With PBE, we obtain for HfSiCSn in P3m1 a cell volume per atom of 19.0 A^3/atom.